Q: What does r2SCAN+rVV10 give for initially bare α-quartz SiO2(0001), closed by siloxane bridges, after replacing 2.8 O per nm² by 2 Cl each (1.44 nm² cell) (remark: a rebuilt layer, which a real surface needn't reach; from a provisional projection)?
A: The ICOHP_avg,before of retained Si–O back bonds for surface Si that ends up bonded to 1 added Cl is -9.11 eV and the avg. ICOHP (Si–O back bonds, intact), after modification, surface Si bound to 1 added Cl is -8.84 eV.

Q: What does r2SCAN+rVV10 give for the hydroxylated monoclinic HfO2(001) surface bearing 7.6 bridging OH/nm², after 3.8 OH/nm² were substituted by F (1.05 nm^2 surface supercell) (remark: from a provisional projection)?
A: The ICOHP_avg,before of retained Hf–O back bonds for surface Hf that ends up bonded to 1 added F is -4.76 eV and the avg. ICOHP (Hf–O back bonds, intact), after modification, surface Hf bound to 1 added F is -4.78 eV.

Q: What does r2SCAN+rVV10 give for α-Al2O3(0001) (initially bare) at a coverage of 10.2 HBr/nm² (1.37 nm^2 surface supercell) (remark: a rebuilt layer, which a real surface needn't reach; from a provisional projection)?
A: The bond-averaged ICOHP before surface treatment for the retained back bonds to oxygen of a raised surface aluminum atom binding 1 added Br is -6.94 eV and the mean post-modification ICOHP of the unbroken back bonds to oxygen for a lifted surface aluminum atom bonded to 1 of the added bromine atoms is -5.01 eV.

Q: What does r2SCAN+rVV10 give for Br-substituted rutile TiO2(110) (initially bare, 1.7 O/nm² replaced, 2 Br per O) (1.15 nm^2 surface supercell) (remark: a rebuilt layer, which a real surface needn't reach; from a provisional projection; sensitive to the slab's thickness)?
A: The ICOHP_avg,before of retained Ti–O back bonds for surface Ti that ends up bonded to 1 added Br is -3.94 eV and the avg. ICOHP (Ti–O back bonds, intact), after modification, surface Ti bound to 1 added Br is -4.31 eV.